Y<sub>2</sub>BeSi<sub>3</sub> (space group P6/mmm) by DFT (r2SCAN) → D<sub>calc</sub> 4.16 g/cc, decomposition energy ΔE<sub>d</sub> (compound minus competing phases) 14 meV atom⁻¹, atomization energy per atom 5.05 eV/atom, total DOS at the Fermi energy 0.24 per eV per atom
CoPdZrO<sub>6</sub> (space group Pca2<sub>1</sub>) by r2SCAN+U → D<sub>calc</sub> 6.45 g/cc, decomposition energy ΔE<sub>d</sub> (compound minus competing phases) 93 meV atom⁻¹
Na<sub>6</sub>Co<sub>2</sub>O<sub>5</sub> (space group P4<sub>2</sub>/mnm) by r2SCAN+U → D<sub>calc</sub> 2.92 g/cc, decomposition energy ΔE<sub>d</sub> (compound minus competing phases) 49 meV atom⁻¹
FeIr<sub>8</sub> (space group I4/mmm) by DFT (r2SCAN) → D<sub>calc</sub> 20.98 g/cc, decomposition energy ΔE<sub>d</sub> (compound minus competing phases) 38 meV atom⁻¹, atomization energy per atom 6.88 eV/atom, total DOS at the Fermi energy 0.87 per eV per atom
Ac2InWO3N3 (space group R3) by DFT (r2SCAN) → D<sub>calc</sub> 9.83 g/cc, atomization energy per atom 6.01 eV/atom
Hf<sub>6</sub>AlP<sub>2</sub> (space group P4/ncc) by r2SCAN+rVV10 → D<sub>calc</sub> 11.73 g/cc, decomposition energy ΔE<sub>d</sub> (compound minus competing phases) -31 meV atom⁻¹, atomization energy per atom 6.57 eV/atom, total DOS at the Fermi energy 0.23 per eV per atom
Sr<sub>3</sub>As<sub>4</sub>O<sub>12</sub>I<sub>2</sub> (space group R-3) by r2SCAN+rVV10 → D<sub>calc</sub> 4.64 g/cc, atomization energy per atom 4.61 eV/atom
Cu5NbO4 (space group P-1) by DFT (r2SCAN) → D<sub>calc</sub> 6.16 g/cc, decomposition energy ΔE<sub>d</sub> (compound minus competing phases) 47 meV atom⁻¹, atomization energy per atom 4.92 eV/atom, total DOS at the Fermi energy 0.06 per eV per atom
MgSb<sub>5</sub> (space group C2/m) by r2SCAN+rVV10 → D<sub>calc</sub> 5.95 g/cc, decomposition energy ΔE<sub>d</sub> (compound minus competing phases) 30 meV atom⁻¹, atomization energy per atom 2.74 eV/atom, total DOS at the Fermi energy 0.07 per eV per atom
SrBiNbO<sub>5</sub> (space group Pnma) by DFT (r2SCAN) → D<sub>calc</sub> 6.85 g/cc, decomposition energy ΔE<sub>d</sub> (compound minus competing phases) 15 meV atom⁻¹, atomization energy per atom 5.68 eV/atom
ZrAu<sub>2</sub>AsP (space group Pmm2) by r2SCAN+rVV10 → D<sub>calc</sub> 9.72 g/cc, decomposition energy ΔE<sub>d</sub> (compound minus competing phases) 87 meV atom⁻¹, atomization energy per atom 4.59 eV/atom, total DOS at the Fermi energy 0.35 per eV per atom
Mn<sub>5</sub>AgAs<sub>2</sub> (space group Pmmn) by r2SCAN+rVV10 → D<sub>calc</sub> 7.09 g/cc, decomposition energy ΔE<sub>d</sub> (compound minus competing phases) 19 meV atom⁻¹, atomization energy per atom 3.60 eV/atom, total DOS at the Fermi energy 0.47 per eV per atom